compound	symmetry	system	theory	remark	result
La2CuO4	Cmce	point defect Fe_Cu, 1 out of 4	PBEsol	-	energy of substitution -0.93 eV
RhPdZnAl	P4mm	Ag substituting for Rh, 1 in 8	r2SCAN	-	average bond length at the dopant site (14 nearest neighbors) 2.803 Å; volume change per atom 1.144 %
In6P2As3Sb	P3m1	neutral point defect V_In (site 4 of 6), supercell size: 36 atoms, reference: pure elements	BEEF-vdW	doubtful: it includes the strain energy of another functional's geometry	E_form -0.01 eV
MgPd7As2Te2	I4/mmm	Ge substituting for As, 1 in 4	MACE-MPA-0 (machine-learned potential)	-	energy of substitution 0.17 eV